When ScPdAg (space group I4mm, No. 107) is calculated with hybrid DFT (HSE06) (remark: doubtful: it includes the strain energy of another functional's geometry), the E_f is -0.68 eV atom⁻¹.
When LaNi4Ga6 (space group P-6m2) is calculated with SevenNet-0 (machine-learned potential), the E_f is -0.49 eV atom⁻¹.
When YTi2Ru3 (space group P4/mmm, No. 123) is calculated with DFT (PBEsol), the E_f is -0.54 eV atom⁻¹.
When SrRuFeGe2 (space group I-4m2, No. 119) is calculated with PET-OMat-S (machine-learned potential), the E_f is -0.36 eV atom⁻¹.
When ordered Cd0.5Hg0.5S0.75Se0.25 (space group Pm, No. 6) is calculated with SevenNet-l3i5 (machine-learned potential), the E_f is -0.40 eV atom⁻¹.
We ran DFT (PBEsol) on Zr5Te2S2 (space group C2/m, No. 12) and found that its E_f is -1.18 eV atom⁻¹.
When CaCuSn (space group P-62m, No. 189) is calculated with vdW-DF3-opt2 (remark: doubtful: it includes the strain energy of another functional's geometry), the E_f is -0.43 eV atom⁻¹.
When Cu3Ga3S4O2 (space group P-1, No. 2) is calculated with DFT (PBEsol), the E_f is -0.66 eV atom⁻¹.
We ran mBEEF on ZrPtGe (space group Pnma) (remark: doubtful: it includes the strain energy of another functional's geometry) and found that its E_f is -1.14 eV atom⁻¹.
When HfTiInN (space group P-3m1, No. 164) is calculated with PET-MAD-S 1.6 (machine-learned potential), the E_f is -1.18 eV atom⁻¹.
We ran DFT (r2SCAN) on La2Cu6Al (space group P-3m1) and found that its E_f is -0.16 eV atom⁻¹.
When Mg3YZn3 (space group P6_3/m, No. 176) is calculated with r2SCAN+D3(BJ)-ATM, the E_f is -0.18 eV atom⁻¹.